| Formula | Space group | Method | Remark | Energy of mixing from Cs2AgBiBr6 and Cs2AgBiI6 in the Fm-3m structure [meV/atom] |
|---|---|---|---|---|
| Cs2AgBiI4Br2 | I4/mmm | r²SCAN | doubtful: the cell and its end members may not have kept one structure | 5.213 |
| Cs2AgBiI5Br | I4mm | r²SCAN | doubtful: the cell and its end members may not have kept one structure | 4.703 |